{"compound": "monoclinic hafnia", "space_group": "P2₁/c, monoclinic", "system": "interstitial Hf (Hfᵢ), overall spin moment 0 μB when the defect charge is +4, 1 μB when it is +3", "method": "r²SCAN", "remark": "such energies were too low in their lab check", "vertical emission energy for recombination of a conduction band electron with the defect in charge state +4 [eV]": 1.30, "vertical optical transition energy for electron ionization at q = +3 [eV]": 2.90}